Relaxed structures from a DFT study of W on Si's site at the Frank partial of interstitial type in Si (Fd-3m)

They can include metastable forms and reference structures, such as a clean host or a free molecule. Learned potentials proposed many of the starting structures, and made any amorphous part.

The defect in the dipole's cell (Si623W, charge -2), relaxed in r2SCAN:
624
Lattice="20.0514 -20.3168 -0.0005 20.2121 20.3168 -0.0013 0 0 15.3992" pbc="T T T"
Si 25.357 -12.392 0.017
Si 18.643 -9.757 0.02
Si 14.113 -9.147 0.009
Si 20.892 -9.012 0.035
Si 14.137 -6.757 0.044
Si 27.997 2.842 0.043
Si 25.576 6.775 0.031
Si 18.807 9.021 0.034
Si 25.595 9.168 -0.001
Si 21.058 9.768 0.013
Si 14.337 12.405 0.02
Si 25.373 -10.049 0.05
Si 27.658 -9.519 0.089
Si 27.654 -7.138 0.099
Si 20.922 -6.663 0.069
Si 29.914 -6.55 0.101
Si 23.2 -5.979 0.083
Si 16.37 -5.89 0.064
Si 29.938 -4.152 0.137
Si 23.254 -3.608 0.112
Si 16.39 -3.511 0.111
Si 25.54 -2.911 0.13
Si 11.807 -2.805 0.119
Si 18.667 -2.735 0.115
Si 21.051 2.745 0.109
Si 23.332 3.516 0.095
Si 16.459 3.607 0.129
Si 23.343 5.898 0.052
Si 16.503 5.983 0.09
Si 9.779 6.563 0.124
Si 18.783 6.669 0.069
Si 12.044 7.145 0.11
Si 12.041 9.526 0.09
Si 14.325 10.061 0.053
Si 25.676 -0.505 0.205
Si 18.722 -0.363 0.176
Si 20.998 0.372 0.167
Si 14.172 2.898 0.16
Si 9.76 4.166 0.173
W 28.071 0.314 0.274
Si 14.182 0.479 0.273
Si 11.922 -0.29 0.424
Si 8.302 -1.339 1.478
Si 6.014 -1.137 1.607
Si 31.5 1.415 1.635
Si 33.714 -1.107 1.692
Si 5.953 1.125 1.664
Si 33.757 1.157 1.702
Si 22.084 18.349 1.745
Si 19.743 -19.145 1.771
Si 6.399 -4.771 1.844
Si 8.516 -3.635 1.844
Si 35.825 -1.94 1.763
Si 3.843 1.955 1.752
Si 37.808 1.982 1.762
Si 22.138 16.006 1.841
Si 19.935 19.159 1.768
Si 24.116 -16.062 1.876
Si 17.553 -15.991 1.854
Si 19.749 -15.202 1.867
Si 26.443 -13.251 1.942
Si 13.078 -13.189 1.884
Si 19.749 -12.87 1.905
Si 15.26 -12.218 1.901
Si 21.985 -12.143 1.922
Si 15.268 -9.861 1.932
Si 10.806 -9.563 1.898
Si 17.498 -9.011 1.949
Si 10.866 -7.189 1.892
Si 33.329 -4.722 1.906
Si 35.627 -4.242 1.88
Si 31.189 3.699 1.867
Si 6.362 4.74 1.9
Si 33.306 4.804 1.863
Si 28.838 7.219 1.892
Si 22.208 9.025 1.94
Si 28.894 9.592 1.897
Si 24.437 9.881 1.92
Si 17.711 12.157 1.919
Si 24.446 12.24 1.887
Si 19.947 12.883 1.898
Si 26.63 13.219 1.869
Si 13.253 13.268 1.943
Si 19.942 15.215 1.861
Si 28.742 -10.438 2.018
Si 22.01 -9.808 1.958
Si 24.287 -9.18 1.977
Si 31 -7.485 2.016
Si 24.314 -6.817 2.006
Si 17.521 -6.649 1.985
Si 26.596 -6.196 2.028
Si 12.979 -6.018 1.972
Si 19.784 -5.877 1.997
Si 12.977 -3.585 2.034
Si 19.826 -3.513 2.033
Si 22.116 -2.785 2.039
Si 15.235 -2.728 2.043
Si 24.504 2.725 2.01
Si 19.897 3.527 2.03
Si 26.765 3.578 1.977
Si 19.928 5.891 1.994
Si 26.736 6.023 1.954
Si 13.112 6.21 2.037
Si 22.192 6.661 1.973
Si 15.393 6.83 2.012
Si 8.696 7.499 2.034
Si 15.415 9.193 1.979
Si 17.692 9.82 1.955
Si 10.957 10.451 2.015
Si 26.642 -3.792 2.05
Si 28.918 -3.137 2.099
Si 22.169 -0.408 2.082
Si 24.461 0.328 2.084
Si 17.581 0.425 2.108
Si 17.607 2.801 2.054
Si 10.795 3.158 2.132
Si 13.074 3.803 2.075
Si 15.315 -0.334 2.169
Si 28.922 -0.68 2.38
Si 10.877 0.72 2.425
Si 8.826 -0.068 3.341
Si 30.926 0.07 3.445
Si 5.035 -1.928 3.555
Si 7.151 1.595 3.585
Si 34.705 1.952 3.637
Si 20.755 -18.344 3.703
Si 32.597 -1.573 3.657
Si 2.879 -1.16 3.661
Si 36.834 -1.142 3.691
Si 2.842 1.154 3.678
Si 36.844 1.173 3.701
Si 18.922 18.356 3.699
Si 20.827 -16 3.788
Si 23.045 -15.263 3.805
Si 16.465 -15.219 3.788
Si 16.428 -12.897 3.822
Si 23.077 -12.949 3.844
Si 18.641 -12.093 3.835
Si 11.951 -10.223 3.826
Si 9.715 -6.537 3.807
Si 5.193 -4.218 3.76
Si 9.74 -4.149 3.792
Si 32.26 -3.858 3.831
Si 7.445 3.881 3.821
Si 29.959 4.186 3.806
Si 34.51 4.243 3.779
Si 29.98 6.569 3.816
Si 32.112 7.731 3.81
Si 25.593 9.167 3.846
Si 27.746 10.248 3.821
Si 21.061 12.11 3.826
Si 27.798 12.611 3.8
Si 23.276 12.917 3.808
Si 16.62 12.961 3.842
Si 23.236 15.24 3.771
Si 16.649 15.275 3.805
Si 18.866 16.012 3.783
Si 25.358 -12.391 3.868
Si 25.375 -10.048 3.9
Si 18.648 -9.752 3.87
Si 27.661 -9.517 3.94
Si 14.109 -9.153 3.859
Si 20.897 -9.005 3.885
Si 27.662 -7.135 3.949
Si 14.135 -6.761 3.894
Si 20.927 -6.654 3.919
Si 23.207 -5.965 3.933
Si 16.37 -5.891 3.913
Si 27.902 2.827 3.943
Si 23.339 3.514 3.929
Si 23.343 5.897 3.899
Si 16.503 5.982 3.938
Si 18.783 6.669 3.915
Si 25.576 6.772 3.874
Si 18.807 9.021 3.882
Si 12.041 9.528 3.937
Si 21.058 9.768 3.861
Si 14.326 10.06 3.902
Si 14.339 12.404 3.867
Si 29.926 -6.552 3.959
Si 29.945 -4.156 3.991
Si 23.26 -3.588 3.963
Si 16.39 -3.511 3.96
Si 25.548 -2.875 3.979
Si 11.806 -2.805 3.969
Si 18.669 -2.734 3.961
Si 18.729 -0.362 4.02
Si 21.011 0.373 4.001
Si 21.056 2.745 3.954
Si 14.172 2.897 4.007
Si 16.459 3.607 3.975
Si 9.759 4.166 4.022
Si 9.779 6.562 3.974
Si 12.044 7.146 3.958
Si 25.556 -0.452 4.067
Si 14.179 0.478 4.12
Si 27.824 0.318 4.217
Si 11.92 -0.291 4.271
Si 8.297 -1.339 5.329
Si 31.421 1.352 5.399
Si 6.008 -1.137 5.46
Si 5.949 1.125 5.517
Si 33.703 1.156 5.526
Si 19.758 -19.147 5.636
Si 35.871 -1.944 5.636
Si 33.772 -1.105 5.588
Si 3.837 1.953 5.607
Si 37.829 1.983 5.636
Si 22.084 18.349 5.597
Si 19.936 19.158 5.624
Si 24.115 -16.063 5.727
Si 17.558 -15.991 5.708
Si 19.753 -15.201 5.719
Si 13.071 -13.2 5.732
Si 15.255 -12.224 5.75
Si 10.804 -9.566 5.749
Si 10.866 -7.191 5.741
Si 6.397 -4.769 5.695
Si 35.633 -4.244 5.731
Si 8.515 -3.634 5.694
Si 31.187 3.654 5.703
Si 6.361 4.739 5.75
Si 33.302 4.79 5.711
Si 28.831 7.217 5.747
Si 28.891 9.59 5.747
Si 24.444 12.242 5.736
Si 19.948 12.882 5.748
Si 26.628 13.221 5.72
Si 19.944 15.215 5.712
Si 22.139 16.006 5.691
Si 26.442 -13.252 5.791
Si 19.752 -12.869 5.756
Si 21.987 -12.142 5.772
Si 15.266 -9.865 5.781
Si 22.011 -9.807 5.807
Si 24.287 -9.18 5.826
Si 17.496 -9.013 5.798
Si 17.519 -6.651 5.834
Si 12.978 -6.019 5.822
Si 19.782 -5.879 5.847
Si 33.337 -4.729 5.753
Si 19.925 5.892 5.842
Si 26.721 6.037 5.811
Si 22.189 6.662 5.819
Si 22.206 9.026 5.788
Si 15.416 9.192 5.828
Si 17.693 9.819 5.805
Si 24.435 9.883 5.768
Si 17.712 12.155 5.769
Si 13.259 13.262 5.794
Si 28.743 -10.44 5.868
Si 31.006 -7.493 5.869
Si 24.312 -6.815 5.854
Si 26.594 -6.195 5.874
Si 26.634 -3.786 5.899
Si 12.976 -3.586 5.883
Si 19.819 -3.515 5.882
Si 28.913 -3.138 5.946
Si 22.108 -2.787 5.89
Si 15.233 -2.728 5.891
Si 22.139 -0.411 5.94
Si 17.575 0.425 5.949
Si 24.476 2.74 5.873
Si 17.604 2.801 5.901
Si 19.893 3.528 5.874
Si 26.731 3.603 5.857
Si 13.075 3.801 5.923
Si 13.113 6.208 5.885
Si 15.394 6.828 5.861
Si 8.696 7.497 5.884
Si 10.959 10.444 5.866
Si 15.311 -0.334 6.014
Si 24.411 0.343 5.971
Si 10.795 3.157 5.981
Si 28.84 -0.695 6.229
Si 10.881 0.72 6.273
Si 8.83 -0.067 7.188
Si 30.858 0.08 7.251
Si 5.029 -1.927 7.409
Si 7.155 1.595 7.433
Si 32.537 -1.579 7.486
Si 2.871 -1.161 7.518
Si 2.841 1.153 7.538
Si 36.805 1.174 7.546
Si 34.65 1.943 7.477
Si 20.755 -18.345 7.569
Si 20.827 -16.001 7.641
Si 16.46 -15.225 7.638
Si 5.192 -4.217 7.611
Si 9.741 -4.149 7.641
Si 36.851 -1.14 7.564
Si 29.961 4.165 7.647
Si 34.502 4.237 7.631
Si 27.8 12.61 7.649
Si 23.234 15.241 7.622
Si 18.867 16.012 7.635
Si 18.934 18.356 7.563
Si 23.045 -15.264 7.655
Si 16.422 -12.902 7.671
Si 23.076 -12.95 7.694
Si 25.357 -12.393 7.717
Si 18.637 -12.097 7.684
Si 11.95 -10.227 7.674
Si 25.373 -10.05 7.749
Si 18.644 -9.755 7.719
Si 14.107 -9.155 7.708
Si 20.894 -9.009 7.735
Si 14.133 -6.763 7.743
Si 9.716 -6.537 7.656
Si 32.255 -3.871 7.674
Si 7.446 3.881 7.67
Si 29.982 6.555 7.659
Si 25.563 6.785 7.727
Si 32.11 7.726 7.658
Si 18.807 9.021 7.733
Si 25.589 9.175 7.697
Si 21.057 9.767 7.712
Si 27.745 10.248 7.671
Si 21.06 12.11 7.677
Si 14.344 12.4 7.719
Si 23.274 12.918 7.658
Si 16.623 12.959 7.694
Si 16.651 15.273 7.657
Si 27.659 -9.521 7.788
Si 27.656 -7.139 7.795
Si 20.922 -6.658 7.768
Si 29.921 -6.558 7.804
Si 23.201 -5.971 7.782
Si 16.367 -5.893 7.762
Si 29.94 -4.16 7.835
Si 23.245 -3.595 7.814
Si 16.386 -3.513 7.809
Si 25.531 -2.887 7.832
Si 11.807 -2.805 7.818
Si 18.662 -2.736 7.811
Si 20.974 0.376 7.848
Si 21.037 2.748 7.805
Si 27.891 2.824 7.796
Si 23.313 3.526 7.788
Si 16.46 3.607 7.826
Si 23.332 5.906 7.751
Si 16.503 5.983 7.789
Si 9.78 6.56 7.823
Si 18.783 6.669 7.766
Si 12.046 7.139 7.806
Si 12.045 9.519 7.785
Si 14.329 10.056 7.752
Si 25.518 -0.465 7.935
Si 18.705 -0.364 7.866
Si 14.173 2.898 7.857
Si 9.76 4.164 7.872
Si 14.182 0.479 7.97
Si 11.923 -0.29 8.122
Si 27.782 0.303 8.07
Si 8.303 -1.338 9.177
Si 6.016 -1.136 9.307
Si 31.357 1.337 9.266
Si 33.713 -1.113 9.431
Si 5.96 1.125 9.366
Si 33.648 1.148 9.374
Si 19.726 -19.147 9.489
Si 6.398 -4.768 9.544
Si 8.516 -3.634 9.543
Si 35.827 -1.94 9.481
Si 3.85 1.954 9.456
Si 37.785 1.977 9.491
Si 22.137 16.006 9.544
Si 22.077 18.349 9.458
Si 19.926 19.158 9.493
Si 24.117 -16.062 9.577
Si 17.552 -15.995 9.559
Si 19.748 -15.205 9.569
Si 26.442 -13.253 9.641
Si 13.066 -13.204 9.581
Si 19.747 -12.873 9.605
Si 15.251 -12.227 9.599
Si 21.983 -12.147 9.621
Si 15.263 -9.868 9.63
Si 10.803 -9.567 9.597
Si 17.493 -9.016 9.647
Si 10.866 -7.192 9.59
Si 33.337 -4.733 9.6
Si 35.631 -4.244 9.578
Si 31.175 3.647 9.556
Si 6.362 4.739 9.599
Si 33.294 4.785 9.562
Si 28.834 7.208 9.593
Si 22.205 9.027 9.64
Si 28.893 9.584 9.593
Si 24.432 9.888 9.618
Si 17.711 12.156 9.623
Si 24.444 12.245 9.586
Si 19.948 12.883 9.601
Si 26.628 13.222 9.568
Si 13.257 13.258 9.642
Si 19.941 15.216 9.565
Si 28.743 -10.444 9.716
Si 22.006 -9.811 9.657
Si 24.282 -9.186 9.675
Si 31.009 -7.511 9.706
Si 24.305 -6.823 9.704
Si 17.515 -6.654 9.684
Si 26.586 -6.209 9.723
Si 12.978 -6.019 9.671
Si 19.777 -5.883 9.696
Si 26.619 -3.803 9.746
Si 12.976 -3.586 9.733
Si 19.81 -3.52 9.732
Si 22.095 -2.792 9.74
Si 15.233 -2.728 9.742
Si 24.456 2.744 9.722
Si 19.892 3.528 9.733
Si 26.711 3.612 9.701
Si 19.924 5.892 9.695
Si 26.714 6.044 9.655
Si 13.114 6.208 9.737
Si 22.187 6.663 9.677
Si 15.394 6.829 9.712
Si 8.696 7.495 9.732
Si 15.416 9.193 9.68
Si 17.693 9.82 9.657
Si 10.961 10.432 9.709
Si 28.897 -3.162 9.786
Si 22.091 -0.415 9.779
Si 24.338 0.349 9.805
Si 17.576 0.425 9.807
Si 17.603 2.801 9.754
Si 10.796 3.157 9.832
Si 13.076 3.802 9.774
Si 15.312 -0.334 9.868
Si 28.809 -0.717 10.058
Si 10.883 0.72 10.123
Si 8.833 -0.069 11.039
Si 30.795 0.067 11.146
Si 5.041 -1.929 11.256
Si 32.497 -1.578 11.349
Si 7.16 1.595 11.285
Si 34.578 1.927 11.347
Si 20.761 -18.344 11.404
Si 2.887 -1.161 11.364
Si 36.79 -1.143 11.426
Si 2.847 1.153 11.379
Si 36.75 1.171 11.403
Si 18.89 18.359 11.419
Si 20.827 -16.001 11.489
Si 23.044 -15.265 11.504
Si 16.452 -15.23 11.486
Si 23.075 -12.951 11.543
Si 16.417 -12.906 11.52
Si 18.632 -12.101 11.533
Si 11.95 -10.226 11.523
Si 9.716 -6.536 11.504
Si 5.194 -4.219 11.461
Si 9.742 -4.149 11.491
Si 32.254 -3.878 11.52
Si 7.447 3.882 11.521
Si 29.957 4.158 11.501
Si 34.493 4.228 11.481
Si 29.984 6.552 11.51
Si 32.108 7.727 11.506
Si 25.589 9.178 11.544
Si 27.746 10.249 11.515
Si 21.062 12.109 11.528
Si 27.8 12.611 11.496
Si 23.276 12.916 11.51
Si 16.617 12.963 11.546
Si 23.236 15.239 11.473
Si 16.643 15.279 11.511
Si 18.86 16.014 11.487
Si 25.355 -12.396 11.566
Si 25.37 -10.055 11.598
Si 18.64 -9.76 11.569
Si 27.656 -9.53 11.636
Si 14.107 -9.155 11.558
Si 20.89 -9.014 11.584
Si 27.653 -7.152 11.642
Si 14.134 -6.762 11.593
Si 20.916 -6.663 11.618
Si 29.923 -6.596 11.638
Si 23.195 -5.978 11.631
Si 16.367 -5.893 11.613
Si 29.948 -4.218 11.643
Si 27.864 2.839 11.633
Si 23.337 5.902 11.605
Si 16.502 5.982 11.64
Si 18.783 6.669 11.619
Si 25.564 6.79 11.577
Si 18.807 9.02 11.584
Si 12.043 9.524 11.638
Si 21.057 9.768 11.564
Si 14.326 10.061 11.604
Si 14.337 12.406 11.573
Si 23.235 -3.604 11.664
Si 16.386 -3.513 11.66
Si 25.518 -2.9 11.675
Si 11.807 -2.804 11.668
Si 18.663 -2.736 11.665
Si 25.419 -0.482 11.746
Si 18.714 -0.364 11.725
Si 20.987 0.374 11.718
Si 21.045 2.746 11.661
Si 14.172 2.898 11.709
Si 23.326 3.519 11.657
Si 16.459 3.607 11.678
Si 9.761 4.166 11.722
Si 9.78 6.562 11.674
Si 12.045 7.143 11.658
Si 27.628 0.322 11.785
Si 14.182 0.479 11.822
Si 11.923 -0.29 11.973
Si 8.306 -1.339 13.028
Si 6.018 -1.137 13.158
Si 5.957 1.125 13.215
Si 31.247 1.281 13.233
Si 19.741 -19.147 13.32
Si 33.617 -1.11 13.333
Si 33.562 1.147 13.256
Si 3.847 1.954 13.303
Si 37.805 1.98 13.312
Si 22.086 18.348 13.295
Si 19.937 19.158 13.321
Si 24.117 -16.062 13.426
Si 17.552 -15.994 13.405
Si 19.748 -15.203 13.417
Si 13.063 -13.209 13.429
Si 15.248 -12.23 13.447
Si 10.805 -9.562 13.445
Si 10.866 -7.189 13.439
Si 6.4 -4.771 13.394
Si 35.617 -4.237 13.432
Si 8.517 -3.635 13.393
Si 35.755 -1.926 13.353
Si 31.163 3.626 13.415
Si 6.362 4.739 13.449
Si 33.283 4.776 13.405
Si 28.839 7.221 13.44
Si 28.894 9.593 13.438
Si 24.446 12.241 13.438
Si 19.947 12.883 13.449
Si 26.63 13.219 13.418
Si 19.941 15.215 13.412
Si 22.137 16.005 13.392
Si 26.442 -13.252 13.491
Si 19.747 -12.872 13.454
Si 21.984 -12.146 13.471
Si 15.262 -9.869 13.479
Si 22.007 -9.81 13.506
Si 24.284 -9.185 13.525
Si 17.493 -9.017 13.497
Si 17.516 -6.654 13.534
Si 12.979 -6.017 13.521
Si 19.779 -5.883 13.548
Si 33.323 -4.719 13.463
Si 19.926 5.891 13.546
Si 26.724 6.049 13.498
Si 22.19 6.663 13.527
Si 22.207 9.026 13.491
Si 15.415 9.193 13.53
Si 17.692 9.82 13.506
Si 24.437 9.882 13.472
Si 17.711 12.156 13.471
Si 13.249 13.269 13.497
Si 28.742 -10.442 13.568
Si 31 -7.497 13.569
Si 24.307 -6.822 13.553
Si 26.591 -6.212 13.567
Si 26.627 -3.804 13.591
Si 12.977 -3.585 13.583
Si 19.816 -3.518 13.584
Si 28.938 -3.214 13.571
Si 22.103 -2.791 13.597
Si 15.234 -2.728 13.593
Si 22.136 -0.414 13.646
Si 24.489 2.722 13.582
Si 17.605 2.801 13.605
Si 19.893 3.527 13.584
Si 26.736 3.622 13.568
Si 13.075 3.803 13.625
Si 13.113 6.21 13.588
Si 15.394 6.829 13.562
Si 8.695 7.497 13.583
Si 10.957 10.442 13.566
Si 28.524 -0.825 13.685
Si 15.313 -0.334 13.719
Si 24.407 0.319 13.713
Si 17.578 0.425 13.66
Si 10.796 3.158 13.682
Si 10.882 0.721 13.974
Si 8.832 -0.068 14.89
Si 5.037 -1.929 15.104
Si 7.157 1.595 15.134
Si 20.757 -18.343 15.248
Si 32.352 -1.517 15.248
Si 2.881 -1.16 15.21
Si 36.831 -1.139 15.242
Si 30.579 0.173 15.22
Si 2.843 1.153 15.226
Si 36.797 1.176 15.225
Si 34.64 1.942 15.152
Si 18.918 18.356 15.247
Si 20.827 -16 15.337
Si 16.453 -15.226 15.334
Si 5.194 -4.219 15.31
Si 9.742 -4.15 15.341
Si 29.981 4.247 15.35
Si 34.494 4.236 15.324
Si 27.801 12.608 15.348
Si 23.236 15.239 15.321
Si 18.861 16.013 15.333
Si 23.045 -15.263 15.354
Si 16.42 -12.903 15.369
Si 23.076 -12.949 15.393
Si 18.634 -12.098 15.383
Si 11.958 -10.21 15.373
Si 9.717 -6.537 15.355
Si 32.248 -3.838 15.387
Si 7.446 3.882 15.371
Si 30.007 6.602 15.359
Si 32.127 7.751 15.358
Si 27.75 10.245 15.368
Si 21.062 12.109 15.376
Si 23.276 12.916 15.359
Si 16.618 12.962 15.392
Si 16.643 15.277 15.355
